* [WF<sub>3</sub>(OH)<sub>3</sub>]²⁻ anion in water, spin-1 octahedral complex: B3LYP-D4/C-PCM with no outer waters max. harmonic vib. freq. 3761 cm⁻¹